r2SCAN meta-GGA predicts that the point defect V_{Sc}[0] in trigonal Al2In3Sc3N8 (P3m1) (32-atom cell) has a net magnetic moment of the simulation cell (spin only) of 3 Bohr magnetons and a largest atomic spin magnetic moment of 0.619 Bohr magnetons. DFT (PBEsol) gives the point defect K_{La} in tetragonal In8FeLa2 (P4/mmm) (1 in 8) (remark: not the ground state; doubtful) a net magnetic moment of the simulation cell (spin only) of 6.423 Bohr magnetons.